DFT results

crystal	case	functional	remark	quadrupole coupling C_Q of ⁶⁷Zn [MHz]
amorphous InGaZnO4 (cooled at 270 K/ps)	Zn atom (bonded to 4 O; to 5 O without the defect; 3.00 Å from the defect) at interstitial H (charge -1; as H on metal; nearest metals Zn at 1.6 Å, In at 1.8 Å, Zn at 3.0 Å, Ga at 3.2 Å and In at 3.3 Å)	HSE06 on r2SCAN geometries	such values missed their lab check; a learned potential made the glass; usually not the lowest form at this charge; includes a lasting rearrangement of the glass	35.8